Simulation summary

Q: What does r²SCAN+rVV10 give for monoclinic H3TeCCl3 [P21/c, #14] (+2% uniaxial strain along [010])?
A: The computed band gap is 3.26 eV.

Task: estimate the PBE+D3(BJ) result for trigonal MoS8WZr2 [P3m1, #156].
Answer: computed band gap 0.00 eV

Task: estimate the PBE result for hexagonal BaPt5 [P6/mmm, #191] (-0.75% biaxial strain in the (0001) plane).
Answer: computed band gap 0.00 eV

Task: estimate the rev-vdW-DF2 result for tetragonal O6SnSr2Ti [P4/mmm, #123] (at 3 GPa).
Answer: computed band gap 2.99 eV

Task: estimate the PBE result for orthorhombic Si2TaZr [Pmc21, #26].
Answer: computed band gap 0.00 eV

Task: estimate the HSE06@PBE result for monoclinic Cl6PbSi [C2, #5] (+2.4% uniaxial strain along [100], other dimensions held).
Answer: computed band gap 4.68 eV

Q: What does LDA give for zinc-blende CdSe [F-43m]?
A: The computed band gap is 0.54 eV.
In experiments on it, the band gap is 1.7 eV (zincblende, 300 K).

Q: What does GW (G0W0@PBEsol) give for C [Fd-3m] (-1% uniaxial strain along [001])?
A: The computed band gap is 5.16 eV.
As measured, unstrained C (diamond, Fd-3m) has a band gap of 5.48 eV (0 K).

Task: estimate the PBEsol result for monoclinic AgLiP2S6 [C2, #5] (-1.5% biaxial strain in the (010) plane).
Answer: computed band gap 1.16 eV

Q: What does r2SCAN give for Mg3HgZn2O6 [P3m1]?
A: The computed band gap is 0.40 eV.

Q: What does HSE06@PBE give for γ-InSe [R3m, #160]?
A: The computed band gap is 0.85 eV.
Experiment gives it a band gap of 1.25 eV (γ, single crystal, 298 K, PL peak energy, exfoliated multilayer flake about 20 nm thick, photoluminescence).

Task: estimate the LDA result for trigonal AlAsBBi [P3m1, #156].
Answer: computed band gap 0.00 eV

Q: What does HSE06 give for argutite (GeO2)?
A: The computed band gap is 3.08 eV.
In experiments on it, the band gap is 4.6 eV (rutile).

Task: estimate the HSE06@PBE result for hexagonal AlGa2Sb3 [P63mc, #186].
Answer: computed band gap 0.88 eV

Task: estimate the PBEsol result for orthorhombic CaClPSr [Pmmm, #47] (on the lattice of SrCaPBr) (remark: doubtful: the gap is so narrow that the bands may be crossed or inverted).
Answer: computed band gap 0.07 eV

Q: What does SCAN give for Sn2C3 [R3m]?
A: The computed band gap is 0.00 eV.